## bare W(110) surface, surface W atom (bonded to 10 W, and to S of the adsorbate; level with the adsorbate-free surface's top heavy atom; one of 2 alike) beside intact adsorbed PhSH, 0.88 nm⁻² coverage
RPBE ΔSCF on r2SCAN+rVV10 geometries results
remark: its lab check passed, but had no case like this; at best metastable, as a reacted form is lower
W 4f7/2 core-electron binding energy (CEBE) from E_F on a scale anchored to one measured line: 31.13 eV
W 4f7/2 chemical shift referenced to the substrate's own W 4f7/2 line: -0.26 eV

## zinc-blende indium monophosphide (F-43m), Pt dopant on an In site, charge state -1
DFT-r2SCAN results
remark: rough, as its electronic state depends on the k-points
distance of the platinum atom from its nominal lattice position: 0.02 Å

## (101)-oriented titanium trialuminide surface (I4/mmm), outer planes as cut: Ti/Al/Al/Al at depths of 0.0/0.9/1.8/2.6 Å, axes: 3.8 × 3.8 × 8.6 Å
optB88-vdW//rev-vdW-DF2 results
remark: not checked against measurements
work function φ: 3.38 eV

## an isolated pair of neutral O and Lu atoms, lowest electronic state found
scalar-relativistic r2SCAN results
gap from the lowest to the next electron configuration found with the atoms 0.2 Å apart: 0.32 eV
gap from the lowest to the next electron configuration found with the atoms 0.4 Å apart: 0.27 eV
gap from the lowest to the next electron configuration found with the atoms 0.6 Å apart: 0.22 eV
gap from the lowest to the next electron configuration found with the atoms 0.7 Å apart: 0.46 eV
gap from the lowest to the next electron configuration found with the atoms 0.8 Å apart: 0.46 eV
gap from the lowest to the next electron configuration found with the atoms 0.9 Å apart: 0.54 eV

## the gas-phase dissociative electron attachment e⁻ + FCN → CF⁻ + N, parent molecule: cyanogen fluoride
r2SCAN-D4//ωB97X-D3(BJ) results
remark: not checked against measurements
thermodynamic energy threshold E_thr at 0 K: 6.43 eV

## isolated Hf atom on a suspended pristine GaSe monolayer
RPBE on r2SCAN+rVV10 geometries results
remark: the same calculation in r2SCAN+rVV10 missed its lab check; a lower state that displaces an atom of the sheet isn't counted
E_b at the lowest-energy site, relative to the free atom (positive = bound): 3.22 eV

## CCHCHCCHC on CO-precovered Rh(111) (4.0 CO/nm²), slab cell with a surface area of 1.01 nm²
rev-vdW-DF2 results
remark: this method missed its lab check on clean surfaces
ΔE_f [CH4(g)/H2(g) reference]: 6.19 eV
adsorption energy penalty vs. the clean surface (positive = weaker binding): 0.06 eV

## gaseous SnEtCl, name: chloro(ethyl)tin
ωB97X-D3(BJ) results
central atom–ligand distance d(Sn–C): 2.171 Å
tin–chlorine distance: 2.371 Å
bond angle ∠(C–Sn–Cl): 94 degrees